We ran r2SCAN+rVV10 on the reaction O-H* + SiMe(OMe)3 + MeNH2 → O-SiMe(OMe)2* + MeOH + MeNH2 (first ligand exchange) on (101) surface of α-cristobalite SiO$_2$ with 4.9 Q³ silanols per nm² (slab area 1.63 nm² per cell) (remark: this method missed its lab check on barriers) and found that its E(TS) − E(adsorbed reactants) is 0.58 eV, its energy of the transition state with respect to the infinitely separated reactants is -1.28 eV, its E(TS) − E(adsorbed products) is 0.50 eV and its overall barrier for reaction and desorption, taken as the largest uphill energy difference from any earlier to any later state is 1.27 eV. We ran HSE06 on r2SCAN geometries on an H atom (of a hydroxyl; nearest O at 0.973 and 2.04 Å; its O has Zn at 2.03 Å (which has 4 O), Ga at 2.09 Å (5 O), Zn at 2.09 Å (4 O)) at interstitial H (charge +1; as a hydroxyl; nearest metals Ga at 2.3 Å, Zn at 2.5 Å, Zn at 2.5 Å, Ga at 2.9 Å and Ga at 3.1 Å) in non-crystalline Ga-Zn oxide of metal composition Ga:Zn = 2:1 (remark: such values missed their lab check, which had only other elements; a learned potential made the glass) and found that its ²H quadrupolar coupling constant (C_Q) is 0.278 MHz and its asymmetry parameter of the nuclear quadrupole interaction is 0.03. We ran r2SCAN on an ordered alloy with N on 1 of 16 Si sites in Si (#227) (cell formula Si$_{15}$N, SG R3m, charge 0, tensile axis [111], other σ$_{ij}$ = 0) (remark: run without spin, though a magnetic state lies lower at the highest stress; the cell distorts with no load, and only one orientation of that was followed) and found that its lateral strain normal to both the tensile axis and [1$\bar{1}$0] at 1% elongation is -0.1 %, its lateral strain normal to both the tensile axis and [1$\bar{1}$0] at 2.5% elongation is -0.4 %, its lateral strain normal to both the tensile axis and [1$\bar{1}$0] at 5% elongation is -0.7 %, its lateral strain normal to both the tensile axis and [1$\bar{1}$0] at 7.5% elongation is -0.9 %, its lateral strain normal to both the tensile axis and [1$\bar{1}$0] at 10% elongation is -1.2 % and its lateral strain normal to both the tensile axis and [1$\bar{1}$0] at 12.5% elongation is -1.3 %. We ran RPBE//rev-vdW-DF2 on CHOH* → CH* + OH* on D0₂₃ ZrAl$_3$(110) (Al-terminated) (remark: not checked against measurements) and found that its surface reaction energy ΔE, each adsorbate in its own cell is -1.99 eV. When an O atom (bonded to 1 In and 3 Zn; 2.84 Å from the defect) at an O vacancy holding one H (charge +1; as H on metal; the missing O was bonded to 1 Ga and 2 Zn; nearest metals Ga at 1.8 Å, Zn at 2.1 Å, Zn at 2.8 Å, Zn at 3.2 Å and Zn at 3.3 Å) in amorphous In-Ga-Zn oxide (In:Ga:Zn = 1:1:4) is calculated with r2SCAN (remark: such values missed their lab check; a learned potential made the glass), the ¹⁷O C_Q is -1.98 MHz and the asymmetry parameter of the nuclear quadrupole interaction is 0.41. We ran PW6B95-D3(BJ)//ωB97X-D3(BJ) on the gas-phase ligand exchange SnCl4 + SiF4 → SnCl3F + SiClF3 (remark: not checked against measurements) and found that its ΔH$_r$(T = 298 K) is 86.7 kJ mol⁻¹. When Re at the Ti position in antiferrodistortive SrTiO$_3$ (charge +2, spin 1/2, about C1 symmetry, nucleus: O with 1 Re at 1.91 Å, 1 Ti at 2.09 Å and 2 Sr at 2.73 Å, 1.91 Å from the atom with the most spin, mean of 2 alike) is calculated with r2SCAN on HSE06 geometries (remark: some of the distortion may be the host's own), the ¹⁷O quadrupolar coupling constant C$_Q$ is -2.60 MHz and the Voronoi spin population of the atom is 0.080 electrons. When N at the O position complexed with Al at the Zr position in monoclinic ZrO$_2$ (charge -1, spin 1/2, on the O site with 3 Zr at a mean 2.09 Å, about C1 symmetry, nucleus: O with 3 Zr at 2.04 to 2.17 Å, 2.98 Å from the atom with the most spin) is calculated with HSE06 (remark: this charge is never the stable one), the ¹⁷O HFC principal value A$_{ii}$ (lowest in magnitude) is -1.32 MHz, the intermediate-magnitude principal value of the ¹⁷O hyperfine tensor is -1.60 MHz, the largest-magnitude principal value of the ¹⁷O hyperfine tensor is -11.9 MHz and the core correction A$_{1c}$ to the ¹⁷O Fermi-contact hyperfine coupling is 2.78 MHz. When Ti at the Mg position complexed with B at the Mg position in rock-salt MgO (charge 0, spin 3/2, about C1 symmetry, nucleus: O with 1 B at 1.51 Å, 4 Mg at 2.03 to 2.43 Å and 1 Ti at 2.26 Å, 2.26 Å from the atom with the most spin) is calculated with PBEsol on HSE06 geometries (remark: a state with opposed spins is lower; the ground state is unsure), the a$_{iso}$(¹⁷O) is -26.3 MHz, the anisotropic ¹⁷O hyperfine coupling constant b (A∥ = a + 2b) is -1.83 MHz, the ¹⁷O quadrupolar coupling constant C$_Q$ is -3.92 MHz and the Voronoi spin population of the atom is 0.100 electrons. When a Ga atom (bonded to 4 O; 3.27 Å from the defect) at interstitial H (charge -1; as H on metal; nearest metals Zn at 1.7 Å, Ga at 1.7 Å, Ga at 2.6 Å, Ga at 2.6 Å and Ga at 3.3 Å) in non-crystalline Ga-Zn oxide of metal composition Ga:Zn = 5:1 is calculated with r2SCAN (remark: not checked against measurements; a learned potential made the glass; usually not the lowest form at this charge; without the cell's charged background, about 0.2 eV higher per unit of positive charge; with the core hole its sign may differ), the Ga 1s binding energy shift in the initial-state approximation, relative to the Ga mean in the pristine film is -0.14 eV and the initial-state contribution to the Ga 1s binding energy shift, referenced to the same atom with no defect present is -0.16 eV. We ran optB88-vdW//rev-vdW-DF2 on the reaction IrCp(CO)2* → IrCp(CO)* + CO* on Ir(111) precovered with 5.0 O per nm² (1.61 nm² cell) (remark: the same calculation in rev-vdW-DF2 missed its lab check on clean surfaces' barriers; it binds differently on the clean surface) and found that its ΔE$_a$,app (covered − clean), with gas-phase reference states is 0.97 eV. We ran r2SCAN+rVV10//rev-vdW-DF2 on Ni(Me-amd)2 adsorbed on Al/Ni-terminated NiAl(110) precovered with 5.5 C2H5 per nm² (1.64 nm² cell, Me-amd: N,N'-dimethylacetamidinate) (remark: a rough estimate, and no saddle) and found that its penetration barrier through the adlayer, relative to the gas-phase molecule is 0.41 eV.